| crystal | space group | functional | ⟨dNN⟩ (Y site, 6-fold coordination) [Å] |
|---|---|---|---|
| YAlN2 | C2/m | r2SCAN meta-GGA | 2.353 |